When the point defect Co_As in monoclinic As2Se3 (#14) (4e Wyckoff site, 3 Se neighbours, mean distance 2.42 Å) is calculated with DFT-HSE06, the Co–Se nearest-neighbour bond length for charge +2 is 2.38 angstrom, the off-center displacement of Co (charge state +2) is 1.01 angstrom, the Co–Se nearest-neighbour bond length for charge 0 is 2.37 angstrom, the off-center displacement of Co (charge state 0) is 0.52 angstrom, the Co–Se nearest-neighbour bond length for charge -1 is 2.40 angstrom and the off-center displacement of Co (charge state -1) is 0.51 angstrom.